crystal & symmetry & system & theory & remark & result \\
\hline
amorphous-phase InGaZnO₄ & - & reaction Zn-O + HF → Zn-F + H-O of one molecule with one Zn-O bond, at one 1.97 Å bond picked as typical, with the attacked Zn bonded to 5 O, and the leaving O to 1 Ga, 1 Zn and 1 In at angles of 99° and 126° to the bond & PBE0-D3(BJ) on r²SCAN+rVV10 geometries & a learned potential made the glass; the molecule falls apart with no barrier; the attacked bond doesn't fully break & theoretical Eg(Γ) of the product cell 3.23 eV \\
pristine Cu(100) & - & ordered monolayer of the alkyne C6H10 (R-C≡CH → RCC* + ½ H2, R = butyl), 5.26 molecules per nm², 2 per cell & rev-vdW-DF2 & this kind of calculation missed its lab check & coating thickness t (highest atom of the surface before coating to highest atom of the monolayer, H ignored) 6.8 Å \\
In-Ga-Zn oxide (amorphous, 3:2:1 metal atomic ratio) & - & Zn atom (bonded to 5 O; to 4 O without the defect; 2.34 Å from the defect) at interstitial H (charge -1; as a hydroxyl; nearest metals Zn at 2.3 Å, Ga at 2.5 Å, In at 2.7 Å, In at 2.7 Å and In at 2.7 Å) & r2SCAN meta-GGA & such values missed their lab check; a learned potential made the glass; it may ionize in a larger cell; metals trap two of the electrons, and in HSE06 such forms are almost never as stable as charge +1; includes a lasting rearrangement of the glass & C_Q(⁶⁷Zn) 14.7 MHz; EFG tensor asymmetry 0.68 \\
bare monoclinic HfO2(001) & - & surface O atom (bonded to H and 2 Hf; donating an H bond to Cl; 0.1 Å above the adsorbate-free surface's top heavy atom) beside reacted HCl (split into Cl (on Hf) and H (on O)), coverage 0.95 per nm² & PBEsol ΔSCF on r²SCAN+rVV10 geometries & its lab check passed, but had no case like this; the surface is metastable, as it has a lower form; other products may be lower & O 1s BE (vs. E_vac of the adsorbate-free surface, one-point calibration to experiment) 537.53 eV; O 1s binding energy shift relative to the substrate peak 1.35 eV \\
regular Si-Ge bond near the interface of SiO2 on Ge(001) & - & 0.2 Å into the amorphous SiO2 from interface 2, total charge 0, reaction: Si-Ge + H2 → Si-H + H-Ge & r²SCAN+rVV10 & one path at one site in one model; the reactants have a lower arrangement; not checked against measurements & energy of the initial state with respect to the neutral site plus free H₂ -0.01 eV \\
Co(CO)₃(NO) adsorbed on the α-quartz SiO₂ (0001) surface (9.7 geminal silanols nm⁻²) & - & coverage 0.70 per nm², intact & r²SCAN+rVV10 & - & surface distortion energy 0.02 eV; energy cost of distorting the adsorbate from its free geometry to its adsorbed geometry 0.01 eV; E_int between the deformed adsorbate and surface -0.54 eV; adsorption energy contribution from nonlocal vdW correlation -0.32 eV \\
Zn/Mo co-substituted wurtzite AlN with cation-site fractions of 6.25% Zn and 2.08% Mo & - & stress-free, one quasi-random Al44Zn3MoN48 cell & r²SCAN+rVV10 & not checked against measurements & lattice constant a 3.122 Å; c lattice parameter 4.992 Å \\
N on O's site in amorphous In-Ga-Zn oxide (In:Ga:Zn = 5:1:6) & - & at an O site originally bonded to In at 2.14 Å, In at 2.20 Å, In at 2.21 Å & HSE06 (relaxed in HSE06) & a learned potential made the glass; not checked against measurements, and a related check on crystals missed; one site in one model & E_CBM - E(+/0) -0.05 eV; E_CBM - E(0/-) 0.57 eV; E(+/-) - E_VBM 1.98 eV; E(+/0) - E_VBM 2.29 eV; E(0/-) - E_VBM 1.67 eV \\
In-Ga-Zn oxide (amorphous, 3:1:2 metal atomic ratio) & - & Ga atom (bonded to 4 O; 3.64 Å from the defect) at interstitial H (charge -1; as H on metal; nearest metals Zn at 1.8 Å, In at 1.9 Å, In at 2.8 Å, Zn at 3.1 Å and Ga at 3.3 Å) & LAK on r²SCAN geometries & such values missed their lab check; a learned potential made the glass; usually not the lowest form at this charge & ⁷¹Ga C_Q 25.4 MHz \\
Mg₂Ir₅BeB₂ & P4/mbm, No. 127 & r2SCAN structure & r²SCAN + Boltzmann transport with a constant relaxation time & this method missed its lab check on Hall coefficients for a constant mean free path; may not be converged; so anisotropic that a polycrystal's value can lie far from the mean & ordinary Hall effect (OHE) coefficient in a weak a-axis magnetic field at 295 K (negative for electrons) 0.988 ×10⁻¹⁰ m³/C; ordinary Hall resistivity per unit field ρH/B at 295 K for weak B along c (negative for electron-like conduction) 1.57 ×10⁻¹⁰ m³/C; orientationally averaged weak-field ordinary Hall coefficient at 295 K 1.18 ×10⁻¹⁰ m³/C \\
breakdown of CHCCHCHCCHO already adsorbed on tungsten (110) into CHCCHCHC* and HCO* & - & - & rev-vdW-DF2 & this method missed its lab check & Ea from the adsorbed reactant 0.82 eV \\
gaseous RuMe(CO)2 & - & name: dicarbonyl(methyl)ruthenium & ωB97M-V//ωB97X-D3(BJ) & not checked against measurements & vertical ionisation energy (VIE) 8.64 eV; adiabatic ionization energy (AIE) 7.14 eV; VDE (anion) 2.10 eV \\